At the GGA-PBEsol level, C1 N1 Zr2 (R3̄m) shows a lattice constant a of 3.263 Å and a lattice constant c of 16.00 Å.
At the r²SCAN level, the (100) surface plane of Ge2 Ni1 Pd1 (Pmn2₁) (5.3 Å film) shows a work function of 4.45 eV.